DFT results

At the r2SCAN+U level, CsGaUBr6 [P-31c] shows a J_s of 0.058 T. At the DFT (r2SCAN) level, Ti4Au2Zn5 [P2/m] shows a J_s of 0.003 T and a spin polarization at E_F of 11 %. According to DFT (r2SCAN), NbCo4B2 [Cmmm] has a J_s of 0.95 T and a spin polarization at E_F of -27 %. At the DFT (r2SCAN) level, Y3GaAl3 [Imm2] shows a J_s of 0.066 T and a spin polarization at E_F of 19 %. According to DFT (r2SCAN), Sc5MgIn2 [Amm2] has a J_s of 0.16 T and a spin polarization at E_F of 61 %. At the DFT (r2SCAN) level, ScTaCo4 [F-43m] shows a J_s of 0.63 T and a spin polarization at E_F of 1 %. At the DFT (r2SCAN) level, MnPd9Sn2 [P4/mmm] shows a J_s of 0.30 T and a spin polarization at E_F of -8 %. At the DFT (r2SCAN) level, Tl2NiPu3O12 [C2/m] shows a J_s of 0.23 T. According to r2SCAN+rVV10, K2Sc2PaSe6 [C2/m] has a J_s of 0.036 T. According to DFT (r2SCAN), AgRhPuO6 [C2/c] has a J_s of 0.13 T and a spin polarization at E_F of 24 %. According to DFT (r2SCAN), MoFeCoNi [I-4m2] has a J_s of 0.72 T and a spin polarization at E_F of 13 %. At the DFT (r2SCAN) level, La11Co4Ge6 [C2/m] shows a J_s of 0.041 T and a spin polarization at E_F of 21 %. At the r2SCAN+rVV10 level, TiVS4 [C2/m] shows a J_s of 0.11 T and a spin polarization at E_F of 83 %. At the DFT (r2SCAN) level, Y2FeIrSi2 [P-4m2] shows a J_s of 0.009 T and a spin polarization at E_F of 11 %. At the r2SCAN+U level, CrSnIrO6 [P42nm] shows a J_s of 0.12 T. At the DFT (r2SCAN) level, Y2NiRu [Fm-3m] shows a J_s of 0.056 T and a spin polarization at E_F of -5 %.